## α-quartz SiO2(0001) with 9.7 F per nm², etch step (*O)2SiF2 + ClF3(g) → (*O)SiF3 + *OClF2 (ClF3 breaking the Si-O back bond), 1.44 nm² slab cell
HSE06-D3(BJ)//r²SCAN+rVV10 results
remark: r2SCAN+rVV10 missed its lab check on barriers; a lower path may exist
activation barrier (from the adsorbed state): 1.62 eV
transition-state energy (relative to the separated reactants): 1.41 eV
overall barrier (largest rise from any state to a later one): 1.62 eV

## Si(100)(2×1) with two H atoms per dimer (one on each Si), etch step (*O)2(*SiH)SiF + HF(g) → (*O)(*SiH)SiF2 + *OH (HF breaking the Si-O back bond; O inserted in two of its back bonds), A_cell = 1.18 nm²
rev-vdW-DF2//r²SCAN+rVV10 results
remark: r2SCAN+rVV10 missed its lab check on barriers
activation barrier (from the adsorbed state): 0.82 eV
transition-state energy (relative to the separated reactants): 0.44 eV
reverse barrier: 1.02 eV